AsSeCl (P3m1), sheet, 2 layers by r²SCAN+D3(BJ) (remark: doubtful) => electron affinity 4.02 eV
CaNiCuSi$_2$ (I$\bar{4}$m2), neutral Ca vacancy, 25-atom cell, from the pure elements by DFT-HSE06 (remark: doubtful: it includes the strain energy of another functional's geometry) => defect formation energy 3.82 eV
dicopper trioxide (Cu$_2$O$_3$) (Fdd2), (110) surface, 11.2 Å film by DFT-r2SCAN => surface energy 1.53 J/m²
L21 MnCu$_2$Al (110), 8.3 Å film by DFT-HSE06 (remark: doubtful) => spin polarisation near the Fermi level -15.69 %
lithium metazirconate (Li$_2$ZrO$_3$) (Cmmm) by DFT-HSE06 => lattice constant a 4.191 Å, lattice constant b 9.505 Å, lattice constant c 3.220 Å, density 3.963 g/cm³, mean distance to the nearest neighbour 1.978 Å, shortest distance between two atoms 1.919 Å [lab value: Li2ZrO3 (C2/c): density = 4150 kg/m³ (298 K, theoretical density)]
carborundum (SiC) (P3m1), Cu substituting for Si (site 5 of 5), 1 in 35 by HLE17 => net spin moment of the cell 3 μB, largest spin moment on one atom 0.498 μB
BaMn$_3$As$_3$ (0001) (P6$_3$/m), 6.1 Å film by DFT-PBEsol => surface energy 1.22 J/m²
Ti3VPd8 (C2/m) by DFT-PBEsol (remark: doubtful: it relaxed to a cell whose proportions differ from the given one's by over 8%) => volume 14.5 Å³ per atom
TiTa$_2$Ru$_5$Al$_2$ (P4/mmm) by DFT-r2SCAN => volume 14.6 Å³ per atom
B$_5$P$_2$AsSb$_2$ (11$\bar{2}$0) (R3m), 6.9 Å film by MS0 => ionization potential 5.35 eV
Ti3MoC4 (R-3m), neutral Ti-on-Mo antisite, 32-atom cell by mBEEF => density of states within about 0.4 eV of the Fermi level 0.243 states/eV per atom
YWN$_3$ (010) (Ama2), 14.5 Å film by vdW-DF-C09 => ionization potential 4.67 eV
ScZrRuIr (110) (F$\bar{4}$3m), 11.4 Å film by DFT-HSE06 => calculated band gap 0.00 eV
calcium tungsten oxide (CaWO$_4$) (I4$_1$/a), Sr substituting for Ca, 25% Sr by DFT-r2SCAN => lattice constant a 5.308 Å, lattice constant c 11.49 Å, mean distance from the doped site to its 8 nearest neighbours 2.542 Å, change in volume per atom 3.092 %
β′-Mg$_9$Si$_5$ by r²SCAN+D3(BJ) (remark: doubtful: the average over energy may be far from the value at the Fermi level itself, and can even change the other way) => density of states within about 0.4 eV of the Fermi level 0.066 states/eV per atom
infinite-layer SrCuO$_2$ (P4/mmm), Y substituting for Sr, 1 in 8 by DFT-r2SCAN => lattice constant a 3.917 Å, lattice constant c 3.384 Å, mean distance from the doped site to its 8 nearest neighbours 2.436 Å, change in volume per atom -1.339 %
Ta$_4$WRu (110) (P4/mmm), 9.0 Å film by DFT-HSE06 => work function 4.72 eV
Fe$_8$Si (101) (I4/mmm), 9.3 Å film by vdW-DF-cx => work function 3.95 eV
ZrSnSiGeO$_8$ (I$\bar{4}$m2) by DFT-r2SCAN => bulk modulus 209 GPa
Ta$_3$AsP$_2$ (11$\bar{2}$0) (P$\bar{6}$m2), 6.6 Å film by DFT-PBEsol => calculated band gap 0.00 eV
ZnHgGe2P3As (P1) by PBEsol+D3(BJ) (remark: doubtful: it includes the strain energy of another functional's geometry) => energy of mixing from Hg2Ge2P3As and Zn2Ge2P3As in the C2 structure 6.562 meV/atom
SrCaCu$_4$O$_4$ (I$\bar{4}$m2) by TASK => calculated band gap 2.18 eV
CsAuC$_2$ (110) (P4/mmm), 6.7 Å film by DFT-PBEsol => surface energy 0.12 J/m²
ZrCd$_3$ (Pm$\bar{3}$m), neutral Cd-on-Zr antisite defect, 32-atom cell by GAM => density of states within about 0.4 eV of the Fermi level 0.695 states/eV per atom